Calculated properties

low-density amorphous InGaZnO₄ (5.24 g/cm³), O atom (neighbours In at 2.07 Å (which has 4 O), Ga at 2.07 Å (5 O), Zn at 2.09 Å (4 O), Zn at 2.13 Å (3 O); 2.93 Å from the defect) at an O vacancy (charge +1; the missing O was bonded to 1 In and 2 Zn; nearest metals Zn at 1.7 Å, In at 2.2 Å, Zn at 2.3 Å, Zn at 3.7 Å and In at 4.0 Å) | HSE06 on r2SCAN geometries (remark: not checked against measurements; a learned potential made the glass; this form is never the stable one in HSE06) | contact hyperfine parameter for O-17: -28.1 MHz | principal ¹⁷O HFCC (smallest in magnitude): -20.6 MHz | ¹⁷O hyperfine tensor eigenvalue of second-largest magnitude: -20.8 MHz | principal value of A(¹⁷O) with the largest magnitude: -42.9 MHz